{"compound": "initially clean Mo(100) with 7.6 S atoms added per nm²", "system": "recoil ejection of MoS from the surface, outward normal recoil on the MoS moiety as a whole, bridging ligands shared with neighbours included, surface coordination 9 Mo-Mo/3 Mo-S/4 S-Mo, Mo 1.25 Å down from the highest atom, 0.79 nm² surface cell, 0 K, 10.25 eV, one trajectory", "method": "r²SCAN molecular dynamics", "mag. moment on the MoS (atomic spheres, 145.3 fs) [μ_B]": 2.97, "mag. moment on the MoS (atomic spheres, 181.69 fs) [μ_B]": 3.22, "mag. moment on the MoS (atomic spheres, 223.14 fs) [μ_B]": 3.19}